DFT results

We ran r²SCAN on Li₂ScCd (Fm-3m, no. 225) and found that its net magnetization is 0.00 Bohr magnetons per atom. When Li₂Pt (Fm-3m, no. 225) is calculated with HSE06, the net magnetization is 0.00 Bohr magnetons per atom. We ran r²SCAN on MgIrCuBe (F-43m, no. 216) and found that its net magnetization is 0.00 Bohr magnetons per atom. We ran r²SCAN on Ti₂NbGa (Cmcm, no. 63) and found that its net magnetization is 0.00 Bohr magnetons per atom. We ran PBEsol on Rb₂Pd₂PbSn (Pm, no. 6) and found that its net magnetization is 0.00 Bohr magnetons per atom. When NaAsSe₂ (C2/c, no. 15) is calculated with r²SCAN, the net magnetization is 0.00 Bohr magnetons per atom. When rubidium uranate (Rb₂UO₄) (I4/mmm, no. 139) is calculated with r²SCAN, the net magnetization is 0.00 Bohr magnetons per atom. When YbCuAl (P-62m, no. 189) is calculated with r²SCAN, the net magnetization is 0.00 Bohr magnetons per atom.